First-principles data

formula & space group & theory & calculated band gap E$_g$ [eV] \\
\hline
HfNa$_2$Cs$_2$Te$_4$ & C222, no. 21 & PBE0 & 3.57 \\